Formula, Case, Functional, Remark, Result
"TiO2 (anatase, 16 f.u.) with Mg on 1 of the Ti sites and 2 H in interstitial positions", "lowest in energy of the arrangements tried, cell shape and volume relaxed, space group P1", r2SCAN+rVV10, not checked against measurements, length of the shortest cell axis 3.775 Å; length of the second-longest cell vector 3.779 Å; longest lattice parameter 9.568 Å; volume per formula unit 34.12 Å3; maximum atomic displacement from ideal positions 0.50 Å
excess Ag atom in non-crystalline As2Se3, "ground-state site in each structural model, averaged over models", r2SCAN+rVV10 on r2SCAN geometries, not checked against measurements; a learned potential made the glass; the guest binds to a flaw of the glass in some cells, trap level E_t − E_v (+/−) 0.69 eV
bare Mo(110), -, RPBE on r2SCAN+rVV10 geometries, -, workfunction 4.45 eV
oxygen vacancy in TiN(001)/a-ZrO2/TiN(001) stack with oxygen content raised by 5.2 atoms per nm², "in a-ZrO2, 3.9 Å from the outermost atomic plane of the electrode at interface 2, coordinated by 3 Zr, 8.6×10¹³ cm⁻²", LAK, one site in one model; the defect moves or rebonds away from this site; includes another atom's leaving its site, change in the electrode's Bader electron count caused by the defect 0.71